Calculated properties

* Ag5Au3 (I-4m2): r2SCAN meta-GGA maximum ρλ over the transport axes 11.2 ×10⁻¹⁶ Ω m²
* BaAg8As4 (I4/m): r2SCAN meta-GGA maximum ρλ over the transport axes 80.7 ×10⁻¹⁶ Ω m²
* ordered Hf0.25Zr0.75Pd (Pm): r2SCAN meta-GGA maximum ρλ over the transport axes 21.0 ×10⁻¹⁶ Ω m²
* Ni4Rh2Zn (C2/m): r2SCAN meta-GGA maximum ρλ over the transport axes 11.1 ×10⁻¹⁶ Ω m², spin polarisation of the current 50 %